{"compound": "amorphous ternary oxide containing gallium and zinc in a mole ratio of 2 to 1", "system": "Ga atom (neighbours O at 1.81, 1.89, 2.10 and 2.14 Å; H at 1.60 Å; nearest metal Ga at 2.96 Å; 1.6 Å from the defect) at interstitial H (charge -1; as H on metal; nearest metals Ga at 1.6 Å, Zn at 1.8 Å, Ga at 2.9 Å, Ga at 3.2 Å and Zn at 3.2 Å)", "method": "LAK on r2SCAN geometries", "remark": "such values missed their lab check; a learned potential made the glass; usually not the lowest form at this charge", "C_Q(⁷¹Ga) [MHz]": -31.8, "electric-field-gradient (EFG) asymmetry η": 0.53}
{"compound": "amorphous Ga-Zn oxide (Ga:Zn = 5:1)", "system": "Ga atom (bonded to 4 O; 3.33 Å from the defect) at an O vacancy (charge +2; the missing O was bonded to 3 Ga; nearest metals Ga at 2.0 Å, Ga at 2.1 Å, Ga at 2.7 Å, Ga at 2.9 Å and Ga at 3.3 Å)", "method": "LAK on r2SCAN geometries", "remark": "such values missed their lab check; a learned potential made the glass; includes a lasting rearrangement of the glass", "C_Q(⁷¹Ga) [MHz]": 16.7}
{"compound": "amorphous InGaZnO_x (In/Ga/Zn molar ratio 1/3/6)", "system": "Ga atom (bonded to 4 O; 3.68 Å from the defect) at an O vacancy holding one H (charge +1; as H on metal; the missing O was bonded to 1 Ga and 2 Zn; nearest metals Zn at 1.8 Å, Ga at 1.8 Å, Ga at 2.8 Å, Zn at 2.9 Å and Zn at 3.4 Å)", "method": "HSE06 on r2SCAN geometries", "remark": "such values missed their lab check; a learned potential made the glass", "C_Q(⁷¹Ga) [MHz]": 17.4}
{"compound": "amorphous ternary oxide containing indium and gallium in a mole ratio of 1 to 5", "system": "Ga atom (bonded to 5 O; 3.34 Å from the defect) at an O vacancy holding two H (charge +2; as one H on metal and a hydroxyl; the missing O was bonded to 3 Ga; nearest metals Ga at 1.8 Å, Ga at 2.1 Å, Ga at 2.1 Å, Ga at 3.1 Å and Ga at 3.6 Å)", "method": "HSE06 on r2SCAN geometries", "remark": "such values missed their lab check; a learned potential made the glass", "C_Q(⁷¹Ga) [MHz]": 24.9}
{"compound": "amorphous InGaZnO_x (In/Ga/Zn molar ratio 1/4/1)", "system": "Ga atom (bonded to 5 O at 1.87 to 2.06 Å), defect-free, quenched sample 6", "method": "LAK on r2SCAN geometries", "remark": "such values missed their lab check; a learned potential made the glass", "C_Q(⁷¹Ga) [MHz]": -11.7}
{"compound": "amorphous InGaZnO_x (In/Ga/Zn molar ratio 2/3/1)", "system": "Ga atom (bonded to 4 O at 1.80 to 1.92 Å) (the higher in coupling of 2 such), defect-free, quenched sample 3", "method": "LAK on r2SCAN geometries", "remark": "such values missed their lab check; a learned potential made the glass", "C_Q(⁷¹Ga) [MHz]": 22.4}
{"compound": "amorphous In-Ga oxide (In:Ga = 1:2)", "system": "Ga atom (bonded to 5 O; 3.53 Å from the defect) at interstitial H (charge +1; as a hydroxyl; nearest metals Ga at 2.5 Å, In at 2.6 Å, Ga at 2.7 Å, Ga at 2.8 Å and In at 3.2 Å)", "method": "r2SCAN", "remark": "such values missed their lab check; a learned potential made the glass", "C_Q(⁷¹Ga) [MHz]": 18.5, "electric-field-gradient (EFG) asymmetry η": 0.28}
{"compound": "amorphous ternary oxide containing gallium and zinc in a mole ratio of 1 to 1", "system": "Ga atom (bonded to 4 O; 3.76 Å from the defect) at interstitial H (charge -1; as a hydroxyl; nearest metals Zn at 2.4 Å, Zn at 2.4 Å, Zn at 2.6 Å, Zn at 2.7 Å and Zn at 3.2 Å)", "method": "r2SCAN", "remark": "such values missed their lab check; a learned potential made the glass; metals trap two of the electrons; includes a lasting rearrangement of the glass", "C_Q(⁷¹Ga) [MHz]": 26.7, "electric-field-gradient (EFG) asymmetry η": 0.70}